α-cristobalite SiO<sub>2</sub>(101) with 4.9 Q³ silanols per nm², reaction O-H* + MoO2Cl2 → O-MoO2Cl* + HCl at a full inhibitor layer of (dimethylamino)trimethylsilane (bound by SiMe3(NMe2) + H* → SiC3H9* + C2H7N; 2.5 per nm²), at a gas pressure of 10 Pa, in a 1.63 nm² simulation cell / transition-state theory on ωB97M-V//r²SCAN+rVV10 (remark: not checked against measurements; with estimated vibrations) / log10 of the net turnover frequency in s⁻¹ at 250 °C, neglecting competing reactions: -7.6 / log10 of the net turnover frequency in s⁻¹ at 400 °C, neglecting competing reactions: -6.3 / log10 of the net turnover frequency in s⁻¹ at 550 °C, neglecting competing reactions: -5.5
bare Ru(0001) slab, reaction Hf(MeCp)2Me(OMe) → Hf(MeCp)2(OMe)* + Me* (Hf(MeCp)2Me(OMe) = methoxo(methyl)bis(methylcyclopentadienyl)hafnium) at a full inhibitor layer of acetylacetone (enol) (bound by Hacac → C5H7O2* + ½ H2; 2.5 per nm²), at a gas pressure of 10 Pa, in a 1.57 nm² simulation cell / transition-state theory on optB88-vdW//r²SCAN+rVV10 (remark: not checked against measurements; from a constrained structure, not a true saddle; the product can fall back, so it assumes a further step that takes 1 s; with estimated vibrations) / log10 of the net turnover frequency in s⁻¹ at 150 °C, neglecting competing reactions: -7.4 / log10 of the net turnover frequency in s⁻¹ at 250 °C, neglecting competing reactions: -9.4 / log10 of the net turnover frequency in s⁻¹ at 350 °C, neglecting competing reactions: -10.7
NH<sub>2</sub>/NH-terminated amorphous Si<sub>3</sub>N<sub>4</sub> (4.3 NH<sub>2</sub>/nm², 4.3 NH/nm²), reaction [C2H3O2]* + HfCpCl3 → Cl* + [C2H3O2]Hf(C5H5)Cl2 (HfCpCl3 = trichloro(cyclopentadienyl)hafnium) at a full inhibitor layer of acetic acid (bound by AcOH + NH2* → C2H3O2* + NH3; 4.3 per nm²), at a gas pressure of 10 Pa, in a 1.16 nm² simulation cell / transition-state theory on rev-vdW-DF2//r²SCAN+rVV10 (remark: not checked against measurements; from a constrained structure, not a true saddle; its edge-sharing tetrahedra may be unusually reactive; one patch of a glass that a learned potential made; the slab has a lower form; the true top may be higher; with estimated vibrations) / log10 of the net turnover frequency in s⁻¹ at 150 °C, neglecting competing reactions: -10.0 / log10 of the net turnover frequency in s⁻¹ at 250 °C, neglecting competing reactions: -8.8 / log10 of the net turnover frequency in s⁻¹ at 350 °C, neglecting competing reactions: -7.9
amorphous HfO<sub>2</sub> surface with an OH density of 6.7 nm⁻², reaction HfCl4 → HfCl3* + Cl* at a full inhibitor layer of acetic acid (bound by AcOH + OH* → C2H3O2* + H2O; 6.7 per nm²), less one molecule per cell,, at a gas pressure of 10 Pa, in a 1.19 nm² simulation cell / transition-state theory on ωB97M-V//r²SCAN+rVV10 (remark: not checked against measurements; one patch of a glass that a learned potential made; the product can fall back, so it assumes a further step that takes 1 s; with estimated vibrations) / log10 of the net turnover frequency in s⁻¹ at 150 °C, neglecting competing reactions: -13.0 / log10 of the net turnover frequency in s⁻¹ at 250 °C, neglecting competing reactions: -10.4 / log10 of the net turnover frequency in s⁻¹ at 350 °C, neglecting competing reactions: -8.7
amorphous Al<sub>2</sub>O<sub>3</sub> surface with an OH density of 7.2 nm⁻², reaction AlMe3 → AlMe2* + Me* (AlMe3 = trimethylaluminium) at a full inhibitor layer of aniline (bound by aniline + OH* → C6H6N* + H2O; 4.5 per nm²), less one molecule per cell,, at a gas pressure of 10 Pa, in a 1.11 nm² simulation cell / transition-state theory on optB88-vdW//r²SCAN+rVV10 (remark: not checked against measurements; one patch of a glass that a learned potential made; the product can fall back, so it assumes a further step that takes 1 s; the slab has a lower form; with estimated vibrations) / log10 of the net turnover frequency in s⁻¹ at 150 °C, neglecting competing reactions: -1.6 / log10 of the net turnover frequency in s⁻¹ at 250 °C, neglecting competing reactions: -4.0 / log10 of the net turnover frequency in s⁻¹ at 350 °C, neglecting competing reactions: -5.9
bare W(110), reaction [O]* + HfCp(NMe2)3 → NMe2* + [O]Hf(C5H5)(NMe2)2 (HfCp(NMe2)3 = (cyclopentadienyl)tris(dimethylamido)hafnium) at a full inhibitor layer of butanoic acid (bound by nPrCOOH → C4H7O* + O* + ½ H2; 4.0 per nm²), 1.48 nm² cell, gas at 10 Pa / transition-state theory on rev-vdW-DF2//r²SCAN+rVV10 (remark: not checked against measurements; from a constrained structure, not a true saddle; the final products' energy is unknown; with estimated vibrations) / log10 of the net turnover frequency in s⁻¹ at 150 °C, neglecting competing reactions: -46.7 / log10 of the net turnover frequency in s⁻¹ at 250 °C, neglecting competing reactions: -39.1 / log10 of the net turnover frequency in s⁻¹ at 350 °C, neglecting competing reactions: -34.0